Compound & System & Functional & Remark & ⟨ECoN⟩ of Sr & Average Sr bond length [Å] & Mean Bader charge q$_{B}$ of strontium [e] & Smallest separation between strontium and a vacant oxygen site [Å] & Average change in host bond vectors far from the dopant sites [Å] \\
\hline
substrate-free Hf$_{0.5}$Zr$_{0.5}$O$_{2}$ film 6 cation layers thick, cut parallel to the (001) plane of the monoclinic P21/c crystal & Hf and Zr in alternate planes, 2×1 cell, bare, doped with 1 Sr for Hf and 1 O vacancy per 53 Å² cell, dopants in the outermost cation layer at the face with the lower vacuum level before doping & r²SCAN+rVV10 & not checked against measurements; includes a lasting rearrangement of the host & 4.4 & 2.462 & 1.64 & 2.73 & 0.02 \\